{"formula": "pre-reaction complex of the gas-phase protolysis YCl3 + HCOOH → Y(HCOO)Cl2 + HCl", "case": "2S+1 = 1", "xc": "ωB97X-D3(BJ)", "Y-Cl distance (bond that the reaction breaks) [Å]": 2.52, "Y-Cl Mayer bond order (bond that the reaction breaks)": 0.77, "H-O distance (bond that the reaction breaks) [Å]": 1.01, "H-O Mayer bond order (bond that the reaction breaks)": 0.84, "Y-O distance (bond that the reaction forms) [Å]": 2.27, "Y-O Mayer bond order (bond that the reaction forms)": 0.35}